We ran HSE06 ΔSCF on r2SCAN+rVV10 geometries on a C atom (bonded to 2 C and N) of intact adsorbed aniline on clean amorphous InGaZnO4 surface (at a coverage of 0.86/nm²) (remark: its lab check passed, but had no case like this; one small patch, and a learned potential made the glass) and found that its C 1s core ionization energy (relative to the vacuum level of the surface with no adsorbate, calibrated using one experimental peak) is 292.24 eV.

We ran ωB97M-V//ωB97X-D3(BJ) on gaseous RuH(PF3)3 (name: hydridotris(trifluorophosphine)ruthenium) and found that its weight of Ru-centered 4d orbitals in the vertical-ionization hole orbital is 51 %, its weight of P-centered 3p orbitals in the vertical-ionization hole orbital is 18 %, its weight of P-centered 3s orbitals in the vertical-ionization hole orbital is 16 %, its weight of F-centered 2p orbitals in the vertical-ionization hole orbital is 8 %, its ionized-orbital character not attributable to occupied free-atom shells (vertical ionization) is 7 % and its r.m.s. radius of the orbital that loses an electron on vertical ionisation is 1.8 Å.

When gaseous SnI4 (name: tin tetraiodide) is calculated with ωB97M-V without VV10//ωB97X-D3(BJ), the dipole moment μ is 0.02 D.

We ran RPBE on the Σ33 (441)[1-10] STGB in CsCl-type NiAl (remark: not checked against measurements) and found that its grain boundary energy per unit area is 1.123 J m⁻².

We ran HSE06 ΔSCF on r2SCAN+rVV10 geometries on an N atom (in C6H19AlN3; bonded to 2 C and Al; accepting an H bond from O) of reacted Al(NMe2)3 (turned into C6H19AlN3 (with H from the slab, on O)) on OH-terminated α-cristobalite SiO2(101) bearing 4.9 single Si–OH groups per square nanometer (at a coverage of 0.61/nm²) (remark: its lab check passed, but had no case like this; other products may be lower) and found that its N 1s core ionization energy (relative to the vacuum level of the surface with no adsorbate, calibrated using one experimental peak) is 403.92 eV.

We ran LAK with a full core hole on r2SCAN geometries on an O atom (neighbours Ga at 1.82 Å (which has 4 O), Ga at 1.97 Å (4 O), In at 2.13 Å (6 O), Zn at 2.30 Å (5 O)) in amorphous In-Ga-Zn-O (In:Ga:Zn = 2:2:1) (melt-quench model no. 4, without defects, 1 eV smearing, energy calibration from the experimental ZnO peak position) (remark: such values missed their lab check; a learned potential made the glass) and found that its O K-edge absorption onset at a cross section of 0.25 Mb is 532.60 eV, its centroid energy of the O K-edge absorption spectrum between 528 and 548 eV is 539.06 eV, its energy of the 1st of 4 peaks in the oxygen K-edge X-ray absorption spectrum is 534.5 eV, its O K-edge photoabsorption peak location (no. 2 of 4) is 539.5 eV, its O K-edge XANES peak position (peak 3 of 4) is 543.4 eV and its location of the 4th of 4 maxima in the O K-edge absorption cross-section is 546.0 eV.

We ran RPBE//r2SCAN+rVV10 on the reaction H* + H* → H2(g) (recombinative desorption) at the two atoms of one dimer (Si-H and Si-H) on H-covered Si0.5Ge0.5(001)-2×1, strained to the lattice of Si (−2.0%) (2.36 nm² cell) (remark: not checked against measurements; one random arrangement of the alloy) and found that its energy of reaction to the separated products is 1.73 eV, its ΔE(ads. products), pre-desorption reaction energy is 1.75 eV and its energy required to desorb the gaseous product is -0.02 eV.

We ran r2SCAN-D4/SMD//B3LYP-D4 on the aqueous cleavage of the Si-Si bond of Si(OH)-Si across the dimer of a nine-atom cage cut from Si(100) and capped with H (a cluster model of silicon) by water (neat H₂O, direct path not via an adduct, 3 added explicit H₂O) (remark: this method missed its lab check; a lower path may exist) and found that its effective activation Gibbs energy at 25 °C (maximum rise above the lowest preceding minimum, reactants included) is 66.6 kJ/mol and its per-bond log10 TST rate (rate in s⁻¹) in water alone at T = 25 °C is 1.1.